DFT results

[r2SCAN+rVV10] LiAlGeO₄ (P6₄22): net moment = 0.00 μB per atom